Calculated properties

## θ-Al2O3 (C2/m), interstitial H next to interstitial H, charge -1, spin 1/2, about C1 symmetry, nucleus: H with 1 O at 1.50 Å, part of the defect and with the most spin
r2SCAN on HSE06 geometries results
remark: this charge is never the stable one
isotropic component of the ¹H hyperfine tensor: 876 MHz
axial component b of the ¹H hyperfine tensor (with A∥ = a + 2b): 9.83 MHz
integrated spin magnetization in the atom's Voronoi volume: 0.511 electrons

## SrTiO3(001) (tetragonal, SrO-terminated), starting from the bare surface, with 2.5 O per square nanometre exchanged for 2 Cl apiece, reaction O(surface) + 2 HCl(g) → 2 Cl(surface) + H2O(g), 1.21 nm² cell
RPBE//r2SCAN+rVV10 results
remark: not checked against measurements; a rebuilt layer, which a real surface needn't reach
mean reaction energy between zero coverage and this coverage: -2.86 eV
mean reaction energy between 0.8 nm⁻² and this coverage: -2.62 eV

## Re_Ru substitutional defect in amorphous Ru70Ta30, mean over sites
PBEsol on r2SCAN geometries results
remark: not checked against measurements; a learned potential made the glass; sites were chosen for an easy hop of the host's atom
defect-pair binding energy with a neighbouring V_Ru (positive: attractive, negative: repulsive): 0.02 eV
E_m into a neighbouring V_Ru: 0.43 eV

## cubic yttrium oxide (Ia-3, No. 206), Ca on the Y site paired with Si on the Y site (CaY–SiY), charge -1, spin 1/2, on the Y site with 6 O at a mean 2.28 Å and the Y site with 6 O at a mean 2.28 Å, about C1 symmetry, nucleus: O with 4 Y at 2.23 to 2.30 Å, 4.25 Å from the atom with the most spin
r2SCAN on HSE06 geometries results
remark: this charge is never the stable one; in a test radical the isotropic part was over 25% off the all-electron value
isotropic hyperfine interaction with the oxygen-17 nucleus: -19.6 MHz
anisotropic part b of the ¹⁷O hyperfine interaction (A∥ = a_iso + 2b): -3.98 MHz

## gas-phase protolysis ScCp2Cl + HCOOH → Sc(HCOO)CpCl + CpH
transition-state theory with Eckart tunneling on r2SCAN-D4//ωB97X-D3(BJ) results
remark: the same calculation in ωB97M-V missed its lab check on rates; overstated, as the saddle lies below the reactants
log10 k at 100 °C (high-pressure limit, k in cm³ molecule⁻¹ s⁻¹): -10.9
log10 k at 200 °C (high-pressure limit, k in cm³ molecule⁻¹ s⁻¹): -11.8
log10 k at 300 °C (high-pressure limit, k in cm³ molecule⁻¹ s⁻¹): -12.4
log10 k at 400 °C (high-pressure limit, k in cm³ molecule⁻¹ s⁻¹): -12.8

## hexagonal lanthanum oxide (P-3m1, No. 164), Co on the La site (CoLa), charge 0, spin 2, about Cs symmetry, nucleus: La with 7 O at 2.36 to 2.73 Å, 3.96 Å from the atom with the most spin, mean of 2 alike
r2SCAN on HSE06 geometries results
remark: hardly checked against measurements for such a metal; the isotropic part lacks core polarization
A_iso(¹³⁹La): 5.97 MHz
anisotropic ¹³⁹La hyperfine coupling constant b (A∥ = a + 2b): 1.08 MHz

## addition of H2O to aqueous [Fe(C4H4O6)(H2O)3] with loss of H⁺ to form [Fe(C4H4O6)(OH)(H2O)3]⁻, ligand, in any protonation state: L-tartrate
r2SCAN-D4/SMD//B3LYP-D4 with no outer waters and a literature proton hydration energy results
remark: the same calculation in ωB97M-V/SMD missed its lab check; the method's mean absolute error on like measurements is 4.0 log units
−log K_a at 25 °C: 10.4

## polar orthorhombic (Pca21) ZrO2 with La on 6.25% of the cation sites and Nb on 6.25% of the cation sites, clamped to the polar phase's (001) plane at +2% biaxial strain, in its own lowest orientation, one quasi-random Zr28La2Nb2O64 cell
r2SCAN+rVV10 results
remark: not checked against measurements
shortest pseudocubic lattice parameter: 5.038 Å
b_pc (a_pc ≤ b_pc ≤ c_pc): 5.199 Å
longest pseudocubic lattice parameter: 5.399 Å

## adsorbate-free monoclinic ZrO2(-111) surface, ordered monolayer of C6H6O (R-OH → RO* + H*, R = phenyl, H* on a surface anion), 2.25 molecules per nm², 1 per cell
BEEF-vdW on rev-vdW-DF2 geometries results
remark: this kind of calculation missed its lab check; such changes were mostly too negative
change in work function after coating, taken as the vacuum-level step with band bending neglected: -0.44 eV

## Sb interstitial in a-AlN, charge +3, mean over cells' lowest sites
r2SCAN meta-GGA results
remark: this method missed its lab check; a learned potential made the glass
distance between Sb and the closest atom: 2.00 Å

## the gas-phase dissociative ionization e⁻ + WF6(thf) → WF5(thf)⁺ + F + 2 e⁻, thf: tetrahydrofuran
r2SCAN-D4//ωB97X-D3(BJ) results
remark: not checked against measurements
thermodynamic threshold (T = 0 K): 11.43 eV

## pristine MgO(100) surface, ligand transfer O* + SOF2 → O-SOF* + F*, which hands F to a top Mg atom (originally bonded to 5 O), 1.41 nm² cell
r2SCAN+rVV10 results
remark: other bonds change too; the saddle may be that of another motion
interatomic F-Mg distance in the activated complex (bond made by the reaction): 1.96 Å
interatomic S-O distance in the activated complex (bond made by the reaction): 1.47 Å
S-F separation at the saddle point (bond broken in the reaction): 4.41 Å
lower bound for the TS imaginary mode (magnitude): 76 cm^-1

## AlNTi2 (P63/mmc, No. 194), interstitial O diffusion
r2SCAN+rVV10 on rescaled r2SCAN geometries results
remark: not checked against measurements
3D migration energy barrier E_m without zero-point correction: 5.65 eV
ZPE-corrected 3D migration barrier (ZPE from r2SCAN): 5.64 eV

## pristine RuAl(110), C atom (bonded to H and 2 C, and to Ru of the surface; one of 4 alike) of intact adsorbed (benzene)(1,3-cyclohexadiene)ruthenium, coverage 1.00 per nm²
r2SCAN on r2SCAN+rVV10 geometries results
remark: partly dissociated, with a bond stretched by over 18%; at best metastable, as a reacted form is lower
atoms-in-molecules (AIM) charge on C in the ground state: -0.12 e
Bader atomic charge q(C) in the core-hole final state, hole charge counted: -1.19 e
Bader electrons gained by the adsorbate upon core-hole creation (overestimates the charge transfer): 0.89
range of initial-state C 1s core-level shifts among like atoms (max − min): 0.49 eV

## α-cristobalite SiO2(101) at a hydroxyl coverage of 4.9 nm⁻² (one OH per silanol Si), reaction O-AlH2(NMe3)* + NH3 → O-AlH(NH2)(NMe3)* + H2 (co-reactant's ligand exchange; following O-H* + AlH3(NMe3) → O-AlH2(NMe3)* + H2; the grafted Al is bonded to one O of the surface), 1.63 nm² cell
HSE06-D3(BJ)//r2SCAN+rVV10 results
remark: not checked against measurements
reactant adsorption energy (negative if bound): -0.61 eV
reaction energy with reactants and products at infinite separation: -0.85 eV
ΔE_rxn from separated reactants to products still adsorbed on the surface: -0.94 eV
energy of desorption of the volatile reaction product: 0.09 eV

## the aqueous cleavage of the Hf-O bond of Hf(OH)3-OHf(OH)3 (a cluster model of HfO2) by F⁻, 3 further explicit waters, etchant at 1 mol/L, a path on which the metal first binds the new group
ωB97M-V/C-PCM//B3LYP-D4 results
remark: this method missed its lab check; includes the metal's uptake of water; the metal may hold too few waters; forms with a further bridge, which can be much lower, were left out
Gibbs energy change ΔG for forming the prereaction complex from the separated reactants at 25 °C: -119.9 kJ/mol
ΔG of TS1 for Hf-F bond formation at 25 °C with respect to the separate reactants: -110.7 kJ/mol
Gibbs free energy of the intermediate (bond intact, new non-water ligand on the metal) relative to the separated reactants at 25 °C: -197.7 kJ/mol
ΔG‡(TS2) with respect to the separated reactants for Hf–O bond scission at 25 °C: -132.6 kJ/mol
ΔG(separated reactants → product complex) at 25 °C: -138.1 kJ/mol

## gas-phase dissociative electron attachment e⁻ + Si(SiMe3)F3 → SiF3 + SiMe3⁻
CCSD(T)//ωB97X-D3(BJ) results
remark: not checked against measurements
thermodynamic threshold (T = 0 K): 2.85 eV

## amorphous Ga-Zn-O with Ga:Zn = 1:5, Zn atom (with a share of the trapped electrons; neighbours O at 2.03, 2.05 and 2.05 Å; nearest metal Zn at 2.54 Å; 1.27 Å from the defect) at an O vacancy (charge 0; the missing O was bonded to 4 Zn; nearest metals Zn at 1.3 Å, Zn at 1.7 Å, Zn at 1.8 Å, Zn at 2.9 Å and Zn at 3.5 Å)
LAK on r2SCAN geometries results
remark: such values missed their lab check; a learned potential made the glass
⁶⁷Zn quadrupole coupling C_Q (eQV_zz/h): 16.4 MHz
asymmetry parameter η of the electric field gradient tensor: 0.53

## bare NiAl(110), ordered monolayer of the phosphonic acid C11H23O3P (R-PO(OH)2 → RPO3H* + ½ H2, R = undec-10-enyl), 3.46 molecules per nm², 2 per cell
optB88-vdW on rev-vdW-DF2 geometries results
remark: not checked against measurements
monolayer formation energy per molecule from the uncoated substrate and the vapor (negative values favorable): -3.55 eV

## lone In ad-atom on Rh(111)
r2SCAN+rVV10 results
remark: this method missed its lab check on metal adatoms; the slab's magnetism may be an artefact
adsorption energy referenced to the isolated gas-phase atom (negative if bound): -3.727 eV

## silicon, S at a substitutional site paired with Te at a substitutional site (SSi–TeSi), charge +1, spin 1/2, about Cs symmetry, nucleus: Si with 4 Si at 2.35 to 2.37 Å, 3.75 Å from the atom with the most spin, mean of 2 alike
HSE06 hybrid DFT results
remark: probably depends on the cell's size; sensitive to the k-mesh; the isotropic part lacks core polarization
weakest principal silicon-29 hyperfine coupling: -16.3 MHz
median-magnitude eigenvalue of A(²⁹Si): -17.4 MHz
²⁹Si principal hyperfine coupling constant of largest magnitude: -19.3 MHz

## substitutional Al on an Ga site with added F near the amorphous HfO2/amorphous InGaZnO4 interface, 2.9 Å into the amorphous InGaZnO4 from interface 1
r2SCAN meta-GGA results
remark: one site in one model; shallow levels aren't counted; its depth differs with its charge
stable charge state at the a-InGaZnO4 VBM: 1 e
stable charge state at the CBM of amorphous InGaZnO4: -1 e

## WSSe/WSSe bilayer whose lower layer has its Se side up and upper layer its Se side down (S-W-Se then Se-W-S from the bottom), sliding from AbA BcB to AbA CaC, under a vertical pressure of 8 GPa, sites lettered from the bottom, anions in capitals
r2SCAN+rVV10 results
remark: not checked against measurements
theoretical shear strength for interlayer slip: 1616 MPa
monolayer 2D elastic constant C11: 145.4 N/m
monolayer 2D elastic constant C12: 30.0 N/m

## monoclinic hafnium oxide (P21/c, No. 14), Ba on the Hf site paired with Cu at an interstitial site (Ba_Hf–Cu_i), charge +1, spin 1, about C1 symmetry, nucleus: Cu with 4 O at 1.90 to 1.93 Å and 2 Hf at 2.55 to 2.56 Å, part of the defect and with the most spin
HSE06 hybrid DFT results
remark: not checked against measurements
⁶³Cu NQCC (eQV_zz/h): 19.2 MHz
η_Q: 0.61